Computed values

- PdPtCuGa [P4/nmm]: phonons alone in r2SCAN, at 300 K mean free path of conduction electrons at 300 K with the r2SCAN meta-GGA 20.0 nm
- BaAg$_{6}$As$_{2}$ [P4/mmm]: phonons alone in r2SCAN, at 300 K mean free path of conduction electrons at 300 K with the r2SCAN meta-GGA 6.8 nm
- LaGaAl [P-6m2]: phonons alone in r2SCAN, at 300 K mean free path of conduction electrons at 300 K with the r2SCAN meta-GGA 4.8 nm
- Li$_{3}$WAl$_{4}$ [Im-3m]: phonons alone in r2SCAN, at 300 K mean free path of conduction electrons at 300 K with the r2SCAN meta-GGA 5.4 nm
- Os$_{2}$HfAl [Fm-3m]: phonons alone in r2SCAN, at 300 K mean free path of conduction electrons at 300 K with the r2SCAN meta-GGA 5.2 nm
- LiIr [P-6m2]: phonons alone in r2SCAN, at 300 K mean free path of conduction electrons at 300 K with the r2SCAN meta-GGA 8.3 nm
- Nb2GaSb3 [P-4m2]: phonons alone in r2SCAN, at 300 K mean free path of conduction electrons at 300 K with the r2SCAN meta-GGA 10.9 nm
- IrSn [P-62m]: phonons alone in r2SCAN, at 300 K mean free path of conduction electrons at 300 K with the r2SCAN meta-GGA 28.5 nm
- LaZnSn [P-6m2]: phonons alone in r2SCAN, at 300 K mean free path of conduction electrons at 300 K with the r2SCAN meta-GGA 4.6 nm
- LiAu$_{2}$Bi [Cmcm]: phonons alone in r2SCAN, at 300 K mean free path of conduction electrons at 300 K with the r2SCAN meta-GGA 6.1 nm
- BaInGa3 [I4mm]: phonons alone in r2SCAN, at 300 K mean free path of conduction electrons at 300 K with the r2SCAN meta-GGA 8.4 nm
- Y$_{4}$PSe$_{3}$ [I4/mmm]: phonons alone in r2SCAN, at 300 K mean free path of conduction electrons at 300 K with the r2SCAN meta-GGA 7.4 nm